| Formula | Symmetry | Method | Result |
|---|---|---|---|
| A15 Nb3Pt | Pm-3n | r2SCAN meta-GGA | ħω_p 2.72 eV; vF,rms 1.84 ×10⁵ m/s; bulk resistivity × electron mean free path 13.8 ×10⁻¹⁶ Ω m² |
| Mg₅Au₄Ga | P4/mmm | r2SCAN meta-GGA | ħω_p 7.97 eV; vF,rms 12.4 ×10⁵ m/s; bulk resistivity × electron mean free path 10.0 ×10⁻¹⁶ Ω m²; ħω_p,min 7.41 eV; largest intraband plasma frequency 8.24 eV; ρ × λ (best axis) 9.51 ×10⁻¹⁶ Ω m² |